Simulation summary

[r²SCAN+rVV10] single rhodium adatom on the chlorine-terminated (111) surface of silicon (one chlorine atom per top-layer atom) (remark: this method missed its lab check on metal adatoms; may depend on the cell and k-mesh; one such structure, met by chance): atomic adsorption energy with respect to the isolated atom, once incorporated into or reconstructing the surface = -4.758 eV
[DFT (PBEsol)] single Rh adatom at a B-type step on Rh(111) with Al in every other edge site (remark: the same calculation in r2SCAN+rVV10 missed its lab check on metal adatoms; the added element's arrangement is assumed; one such structure, met by chance): atomic adsorption energy with respect to the isolated atom, once incorporated into or reconstructing the surface = -6.214 eV
[DFT (PBEsol)] a single Cu adatom on one layer of pseudomorphic Ru on Cu(111) (remark: the same calculation in r2SCAN+rVV10 missed its lab check on metal adatoms; the added element's arrangement is assumed; one such structure, met by chance): atomic adsorption energy with respect to the isolated atom, once incorporated into or reconstructing the surface = -4.529 eV
[r²SCAN+rVV10] single Hf adatom on one-layer MoS2 (remark: this method missed its lab check on metal adatoms; one such structure, met by chance): atomic adsorption energy with respect to the isolated atom, once incorporated into or reconstructing the surface = -4.608 eV
[DFT (PBEsol)] lone Ir adatom on Ir(111) precovered with 0.25 ML of Cl (remark: the same calculation in r2SCAN+rVV10 missed its lab check on metal adatoms; a lower site may have been missed; the added element's arrangement is assumed; one such structure, met by chance): atomic adsorption energy with respect to the isolated atom, once incorporated into or reconstructing the surface = -7.121 eV
[r²SCAN+rVV10] a single Mo adatom on Pt(100) (remark: this method missed its lab check on metal adatoms; one such structure, met by chance): atomic adsorption energy with respect to the isolated atom, once incorporated into or reconstructing the surface = -6.479 eV
[r²SCAN+rVV10] one W adatom at the triangular-microfaceted B step of the Au(111) surface (remark: this method missed its lab check on metal adatoms; probably depends on the cell's size; one such structure, met by chance): atomic adsorption energy with respect to the isolated atom, once incorporated into or reconstructing the surface = -5.502 eV
[r²SCAN+rVV10] single Ru adatom on W(110) with 0.25 ML Pb substituted into the top layer (remark: this method missed its lab check on metal adatoms; the added element's arrangement is assumed; one such structure, met by chance): atomic adsorption energy with respect to the isolated atom, once incorporated into or reconstructing the surface = -7.721 eV
[r²SCAN+rVV10] Ir adatom on bare InP(110) (remark: this method missed its lab check on metal adatoms; one such structure, met by chance): atomic adsorption energy with respect to the isolated atom, once incorporated into or reconstructing the surface = -6.338 eV
[r²SCAN+rVV10] a single Ru adatom on Mo(110) with Bi in a quarter of its top layer (remark: this method missed its lab check on metal adatoms; the added element's arrangement is assumed; one such structure, met by chance): atomic adsorption energy with respect to the isolated atom, once incorporated into or reconstructing the surface = -7.094 eV
[r²SCAN+rVV10] single Ru adatom on bare wurtzite ZnO(10-10) (remark: this method missed its lab check on metal adatoms; functionals disagree on its spin; one such structure, met by chance): atomic adsorption energy with respect to the isolated atom, once incorporated into or reconstructing the surface = -2.878 eV
[r²SCAN+rVV10] single Ir adatom on H/Ru(0001) (θ_H = 1 ML in fcc hollows) (remark: this method missed its lab check on metal adatoms; one such structure, met by chance): atomic adsorption energy with respect to the isolated atom, once incorporated into or reconstructing the surface = -5.418 eV
[DFT (PBEsol)] single W adatom on Ta(110) with 0.25 ML Co substituted into the top layer (remark: the same calculation in r2SCAN+rVV10 missed its lab check on metal adatoms; the added element's arrangement is assumed; one such structure, met by chance): atomic adsorption energy with respect to the isolated atom, once incorporated into or reconstructing the surface = -8.497 eV
[r²SCAN+rVV10] isolated Cu adatom on H-terminated Ge(100)-(2×1) (one H per dimer atom) (remark: this method missed its lab check on metal adatoms; may depend on the cell and k-mesh; one such structure, met by chance): atomic adsorption energy with respect to the isolated atom, once incorporated into or reconstructing the surface = -1.966 eV
[rev-vdW-DF2] one tungsten atom adsorbed on the bare (001) face of β-phase Mo2N (remark: the same calculation in r2SCAN+rVV10 missed its lab check on metal adatoms; one such structure, met by chance): atomic adsorption energy with respect to the isolated atom, once incorporated into or reconstructing the surface = -6.853 eV
[RPBE] single Ru adatom at a close-packed step of fcc Co(100) (remark: the same calculation in r2SCAN+rVV10 missed its lab check on metal adatoms; one such structure, met by chance): atomic adsorption energy with respect to the isolated atom, once incorporated into or reconstructing the surface = -5.040 eV